Computed values

- monoclinic HfO₂ [P2₁/c, No. 14], vacancy on the O sublattice neighboring C on the O site (V_O–C_O), charge -1, spin 1/2, on the O site with 4 Hf at a mean 2.20 Å and the O site with 3 Hf at a mean 2.08 Å, about C1 symmetry, nucleus: Hf with 5 O at 2.06 to 2.30 Å and 1 C at 2.09 Å, 3.43 Å from the atom with the most spin: PBEsol on HSE06 geometries site spin magnetisation (Voronoi-cell integration) 0.146 electrons
- α-quartz SiO₂ [P3₂21, No. 154], Mg on the Si site neighboring F on the O site (Mg_Si–F_O), charge 0, spin 1/2, about C1 symmetry, nucleus: Si with 4 O at 1.59 to 1.67 Å, 1.67 Å from the atom with the most spin: r2SCAN on HSE06 geometries (remark: HSE06, which gave the structure, may spread the hole too far) site spin magnetisation (Voronoi-cell integration) -0.011 electrons
- Si₂N₂O [Cmc2₁, No. 36], vacancy on the N sublattice neighboring Al on the Si site (V_N–Al_Si), charge -1, spin 1/2, about C1 symmetry, nucleus: Si with 1 O at 1.63 Å and 3 N at 1.70 to 1.73 Å, 2.95 Å from the atom with the most spin: PBEsol on HSE06 geometries site spin magnetisation (Voronoi-cell integration) 0.012 electrons
- Si, interstitial Au atom (Auᵢ), charge 0, spin 1/2, about Td symmetry, nucleus: Si with 4 Si at 2.35 to 2.36 Å, 9.74 Å from the atom with the most spin, mean of 12 alike: DD-PBE0 on HSE06 geometries (remark: this charge is never the stable one; probably depends on the cell's size) site spin magnetisation (Voronoi-cell integration) 0.005 electrons
- 3C-SiC [F4̄3m, No. 216], silicon–carbon divacancy (V_Si–V_C), 3C polytype, charge +1, spin 3/2, about C3v symmetry, nucleus: C with 3 Si at 1.84 to 1.85 Å, with the most spin, mean of 3 alike: r2SCAN on HSE06 geometries (remark: a state with opposed spins is lower; not HSE06's ground state) site spin magnetisation (Voronoi-cell integration) 0.763 electrons
- β-Si3N4 [P63/m], C on N's site next to interstitial O, charge +2, spin 1/2, on the N site with 3 Si at a mean 1.73 Å, about C1 symmetry, nucleus: Si with 4 N at 1.70 to 1.92 Å, 2.75 Å from the atom with the most spin: PBEsol on HSE06 geometries site spin magnetisation (Voronoi-cell integration) 0.026 electrons